DFT results

We ran DFT-r2SCAN on tetragonal AlNaC (P4/nmm) and found that its total magnetic moment per atom is 0.00 μB per atom. We ran DFT-PBEsol on orthorhombic AgBa (Pnma) and found that its total magnetic moment per atom is 0.00 μB per atom. We ran r2SCAN+rVV10 on monoclinic Au3LaO6 (C2/m) and found that its mean atomic volume is 14.8 Å³/atom. When grossite (calcium dialuminate) is calculated with r2SCAN+rVV10, the ρ is 2.92 g/cm^3, the decomposition energy (negative if stable) is 29 meV/atom and the E_coh per atom is 6.44 eV per atom. As measured, it has a density of 2.91 g/cm³ (monoclinic).